Simulation summary

DFT-LDA gives ZrWSi (Pnma) a calculated bandgap of 0.00 eV.
r²SCAN-L predicts that PdNiF2 (R-3m) has a calculated bandgap of 0.00 eV.
DFT (PBEsol) predicts that germanium-site bismuth (Bi$_\text{Ge}$) (site 3 of 3) in Ge$_3$Si$_{13}$ (Pmm2, no. 25) (8.33% Bi substitution) has a calculated ε(lowest unoccupied) − ε(highest occupied) of 0.000 eV.
r2SCAN meta-GGA predicts that a (11-20)-oriented surface of YbHgSn (P6$_3$mc, no. 186) (9.6 Å thick) (remark: doubtful: it includes the strain energy of another functional's geometry) has a surface energy γ of 0.94 J/m2.
r2SCAN meta-GGA predicts that a neutral In vacancy (site 1 of 5) in Ba2AgIn7 (P-4m2) (30-atom cell, from the pure elements) has a formation enthalpy of 1.01 eV.
rev-vdW-DF2 predicts that a neutral Se vacancy (site 1 of 8) in Zr2SnPtSe8 (P3m1) (36-atom cell) has a calculated ε(lowest unoccupied) − ε(highest occupied) of 0.000 eV.
DFT-LDA predicts that neutral interstitial hydrogen (H$_\text{i}$) in RbKSn$_2$Bi$_2$ (P3m1, no. 156) (cell size N$_{atoms}$ = 24) has a calculated ε(lowest unoccupied) − ε(highest occupied) of 0.000 eV.
SCAN gives neutral interstitial oxygen (O$_\text{i}$) in Tl$_2$CO$_3$ (C2/m, no. 12) (cell size N$_{atoms}$ = 36) a calculated widest DOS gap near the Fermi level E$_F$ of 2.194 eV and a calculated ε(lowest unoccupied) − ε(highest occupied) of 2.194 eV.